Calculated properties

In4NPAs2 (Pm), +2.4% uniaxial strain along [010] by PET-OMAD-S (machine-learned potential) => energy relative to the unstrained cell 3.451 meV/atom, uniaxial stress, positive in tension 1.872 GPa